First-principles data

Task: estimate the the study of doping limits (r2SCAN, against HSE06's band edges) result for ordered Hf0.5Ti0.5O2 in P21212, no. 18.
Answer: n-type doping limit (E_CBM − EF) -0.28 eV, p-type doping limit relative to the valence band maximum 1.83 eV and minimum of the electron and hole doping limits -0.28 eV

Q: What does r2SCAN+rVV10, against HSE06's band edges give for H_i in Bi2O2(SO4) in C2/c, no. 15?
A: The energy separation between the deepest defect level and the nearest band edge is 0.92 eV, the donor transition level below the conduction band minimum is 0.92 eV, the acceptor CTL w.r.t. VBM is 3.12 eV and the formation energy of H_i⁺ at the VBM is -1.26 eV.

Q: What does HSE06 give for ordered GaAs0.25P0.75 in P-43m, no. 215?
A: The calculated VBM–CBM gap is 1.95 eV.
Measurements on GaAs0.25P0.75 (alloy, F-43m) find a band gap of 2.12 eV (300 K, indirect, single-crystal epitaxial film, optical measurement).

Task: estimate the r2SCAN result for the Hf6C5O(10-1) surface in C2/m, no. 12.
Answer: surface energy γ 1.81 J/m^2

Q: What does r2SCAN+rVV10 give for the (10-1) surface of CdZr(AsO4)2 in C2/m (against: Si) (remark: about 1.4 eV less on a face of like energy)?
A: The semi-local DFT ionization potential (IP) is 7.66 eV and the E_vac − E_CBM (semilocal DFT) is 4.14 eV.

Q: What does HSE06 give for CsK(ClO4)2 in P21/m, no. 11?
A: The calculated VBM–CBM gap is 7.73 eV.

Task: estimate the LDA result for TiTaSb in I4/mmm, no. 139.
Answer: G 39 GPa and E-modulus 107 GPa

Q: What does r2SCAN give for Ag2HgSnTe3S in Cm, no. 8?
A: The V/N is 31.3 Å3/atom.

Q: What does r2SCAN give for NaMg2Si3O8(OH) in P-1, no. 2?
A: The formation energy per atom is -2.78 eV per atom.

Task: estimate the DD-r2SCANH with spin-orbit coupling result for In2TeS4 in I4/m, no. 87.
Answer: DD-r2SCANH minimum direct gap minus fundamental gap 0.23 eV

Q: What does r2SCAN give for Mg3Al14O24 in Cm, no. 8?
A: The calculated VBM–CBM gap is 5.40 eV.

Q: What does r2SCAN+rVV10 give for Re3Ni in P63/mmc, no. 194?
A: The net magnetic moment μ is 0.00 Bohr magnetons per atom.